Computed values

Within DFT (r2SCAN), an O vacancy with added Cl near the interface of monoclinic HfO2(001) on amorphous SiO2 (0.2 Å into the monoclinic HfO2 from interface 1) (remark: one site in one model; the defect moves or rebonds away from this site; includes a wider rearrangement of the stack; its depth differs with its charge; the same calculation in HSE06 missed its lab check) is found to have a +1/-1 transition energy with respect to the valence-band top of monoclinic HfO2 of 3.56 eV.